crystal  system  functional  remark  ¹¹⁵In Fermi contact hyperfine coupling [MHz]  principal hyperfine parameter Aii of ¹¹⁵In (smallest in magnitude) [MHz]  A_mid(¹¹⁵In) (hyperfine principal value of intermediate magnitude) [MHz]  strongest principal hyperfine coupling to the indium-115 nucleus [MHz]
amorphous In-Ga mixed oxide with a molar In-to-Ga ratio of 1:5  In atom (neighbours O at 2.08, 2.11, 2.18, 2.18 and 2.35 Å; H at 2.00 Å; nearest metal Ga at 3.08 Å; 2.0 Å from the defect) at an O vacancy holding two H (charge +1; as two H on metals; the missing O was bonded to 1 In and 3 Ga; nearest metals Ga at 2.1 Å, Ga at 2.3 Å, In at 2.3 Å, Ga at 2.9 Å and In at 3.6 Å)  HSE06 on r2SCAN geometries  a learned potential made the glass; the structure isn't a minimum in HSE06; this method's Ga and In couplings were 30 to 70% too small in two measured radicals; the isotropic part lacks core polarization; this form is never the stable one in HSE06  18.2  16.2  16.8  21.7